Crystal, Space group, System, Functional, Result
Zr2TiGeO8, Imm2, "neutral Li at an interstitial site, 36-atom cell", HSE06, theoretical largest energy gap near the Fermi level 3.741 eV; theoretical highest occupied to lowest unoccupied eigenvalue gap 0.000 eV
lanthanum rhodium gallium germanide LaRhGa4Ge2, P4/mmm, -, PBEsol, bulk modulus B 94 GPa